Calculated properties

With DFT-PBE, we obtain for a (110) slab of NbNO (space group I4_1md, #109) (slab thickness = 4.2 Å) a surface energy of 1.49 J/m2.
Calculations on the (0001) surface of alpha-quartz SiO2 (space group P3121) (9.1 Å film) with DFT-PBEsol yield a surface energy of 2.40 J/m2. In the lab, SiO2 (quartz, P3121) shows a mean surface energy of 0.78 J/m² (powder).
Calculations on a (001) slab of Co2NiCu2 (space group Immm, #71) (slab thickness = 12.4 Å) with DFT (LDA) (remark: doubtful: it includes the strain energy of another functional's geometry) yield a surface energy of 3.87 J/m2.
With MACE-MPA-0 (machine-learned potential), we obtain for a (10-10) slab of ZrVC2 (space group R-3m, #166) (slab thickness = 3.6 Å) a surface energy of 2.62 J/m2.
Calculations on a (101) slab of RuCuAl4 (space group P4/mmm, #123) (slab thickness = 10.0 Å) with DFT-PBE (remark: doubtful: it includes the strain energy of another functional's geometry) yield a surface energy of 1.22 J/m2.
With PBE+D3(BJ), we obtain for a (10-10) slab of BaCu (space group P6_3/mmc, #194) (slab thickness = 7.7 Å) (remark: doubtful: it includes the strain energy of another functional's geometry) a surface energy of 0.73 J/m2.
With r²SCAN+SOC, we obtain for a (001) slab of TiW2 (space group C2/m, #12) (slab thickness = 9.0 Å) (remark: doubtful: it includes the strain energy of another functional's geometry) a surface energy of 2.96 J/m2.
With vdW-DF-cx, we obtain for a (100) slab of InAl4Sb5 (space group Imm2, #44) (slab thickness = 4.5 Å) (remark: doubtful: it includes the strain energy of another functional's geometry) a surface energy of 0.60 J/m2.
Calculations on the (001) surface of HfZr2N3 (space group Immm) (19.4 Å film) with SevenNet-l3i5 (machine-learned potential) yield a surface energy of 2.14 J/m2.
With PET-OMat-S (machine-learned potential), we obtain for a (111) slab of CuAl3 (space group Pm-3m, #221) (slab thickness = 11.4 Å) a surface energy of 0.74 J/m2.
Calculations on the (0001) surface of α-quartz GeO2 (space group P3221) (11.4 Å film) with MACE-MPA-0+D3(BJ) (machine-learned potential) yield a surface energy of 0.76 J/m2.
With DFT-PBEsol, we obtain for a (010) slab of BeCd4Se2Te3 (space group Cm, #8) (slab thickness = 4.3 Å) a surface energy of 0.26 J/m2.
Calculations on a (110) slab of LiAlH4 (space group P-43m, #215) (slab thickness = 14.2 Å) with DFT (LDA) (remark: doubtful: it includes the strain energy of another functional's geometry) yield a surface energy of 0.30 J/m2.
With PET-MAD-S 1.6 (machine-learned potential), we obtain for a (110) slab of ScTaRu2 (space group Fm-3m, #225) (slab thickness = 11.1 Å) a surface energy of 2.51 J/m2.
Calculations on a (100) slab of ZrO2 (space group Pca2_1, #29) (slab thickness = 10.5 Å) with DFT-PBEsol (remark: doubtful: the cells may differ in a second way, such as a distortion that only some of them made, so their differences needn't come from the stated change) yield a surface energy of 1.40 J/m2. In experiments on ZrO2 (amorphous), the mean surface energy is 0.7 J/m² (surface enthalpy, derived from calorimetric data).
With DFT-PBEsol, we obtain for a (010) slab of NiSi (space group Pmmn, #59) (slab thickness = 14.6 Å) a surface energy of 1.91 J/m2.
With DFT (LDA), we obtain for a (10-10) slab of wurtzite CdSe (space group P6_3mc, #186) (slab thickness = 11.1 Å) a surface energy of 0.39 J/m2.
Calculations on a (100) slab of rutile (TiO2) (slab thickness = 9.2 Å) with DFT-PBE (remark: doubtful: it includes the strain energy of another functional's geometry) yield a surface energy of 0.59 J/m2. Experiment gives TiO2 (rutile, P42/mnm) a mean surface energy of 2.2 J/m² (anhydrous surface).
With SevenNet-0 (machine-learned potential), we obtain for the (11-20) surface of CoCu (space group P-6m2) (6.1 Å film) a surface energy of 1.88 J/m2.
Calculations on a (100) slab of NaZnP (space group P4/nmm, #129) (slab thickness = 12.0 Å) with SevenNet-l3i5+D3(BJ) (machine-learned potential) yield a surface energy of 0.73 J/m2.
Calculations on a (100) slab of CaMgH4 (space group P2_1/m, #11) (slab thickness = 11.5 Å) with DFT-PBE yield a surface energy of 0.70 J/m2.
With DFT-PBE, we obtain for a (001) slab of Ni2GeSi (space group P2_1/m, #11) (slab thickness = 5.8 Å) a surface energy of 1.30 J/m2.
With DFT-PBEsol, we obtain for a (101) slab of SrBaH4 (space group P4/mmm, #123) (slab thickness = 7.1 Å) (remark: doubtful: it includes the strain energy of another functional's geometry) a surface energy of 0.30 J/m2.
Calculations on a (110) slab of Hf2Ta3C5 (space group I4/mmm, #139) (slab thickness = 6.8 Å) with DFT-PBE yield a surface energy of 1.54 J/m2.
Calculations on a (010) slab of Hf2TiCN2 (space group Imm2, #44) (slab thickness = 6.8 Å) with DFT-PBE yield a surface energy of 1.45 J/m2.
Calculations on a (11-20) slab of In2ScAlAs4 (space group P3m1, #156) (slab thickness = 10.6 Å) with PET-MAD-S 1.6 (machine-learned potential) yield a surface energy of 0.62 J/m2.
With DFT (LDA), we obtain for a (100) slab of CaBGeP (space group P4/nmm, #129) (slab thickness = 6.0 Å) (remark: doubtful: it includes the strain energy of another functional's geometry) a surface energy of 0.93 J/m2.
With DFT-PBEsol, we obtain for a (11-20) slab of B2NP (space group P3m1, #156) (slab thickness = 8.6 Å) a surface energy of 0.06 J/m2.
With DFT-PBE, we obtain for a (110) slab of TiCu2Al (space group P4mm, #99) (slab thickness = 8.3 Å) a surface energy of 1.53 J/m2.
Calculations on a (0001) slab of HfC (space group P6_3/mmc, #194) (slab thickness = 9.3 Å) with DFT-PBEsol (remark: doubtful: it includes the strain energy of another functional's geometry) yield a surface energy of 1.91 J/m2. In experiments on HfC (phase not stated), the mean surface energy is 1.825 J/m² (1773 K, multiphase equilibrium).
With DFT-PBEsol, we obtain for a (001) slab of Nb2VSi6 (space group C222, #21) (slab thickness = 19.5 Å) a surface energy of 2.42 J/m2.
Calculations on the (100) surface of Hf2GeSi3 (space group C2) (8.8 Å film) with DFT-PBE (remark: doubtful: it includes the strain energy of another functional's geometry) yield a surface energy of 1.66 J/m2.